Computed values

crystal; symmetry; system; method; remark; result
Ag₂O₃ (disilver trioxide); #43; iridium on the silver site, on 1 of 12 sublattice sites; SOGGA; doubtful: it includes the strain energy of another functional's geometry; substitution energy -1.27 eV
CuZn₈ intermetallic; #139; (110) slab, t_film = 11.4 Å; r2SCAN; -; surface energy 1.08 J/m²
NbIrCo intermetallic; #63; -; HSE06; -; theoretical band gap 0.00 eV
Ba₂TbSbO₆; #225; (110) slab, t_film = 8.9 Å; PBEsol; doubtful: the run may have ended in a false, metastable or unconverged electronic or spin state; largest spin moment on one atom 5.905 μB